DFT results

Formula & System & Functional & Remark & Net spin moment (charge state +1) [μB] & Shortest distance across the vacancy, Si-Si (charge state +1) [Å] & Largest Hirshfeld spin of one atom, on Si (charge state +1) [μB] \\
\hline
near-interface V_O, monoclinic ZrO2(001) on amorphous SiO2 & distance to interface 2 = 6.2 Å, in a-SiO2, Si coordination number 2 & HSE06 & one site in one model & 1 & 4.83 & 0.68 \\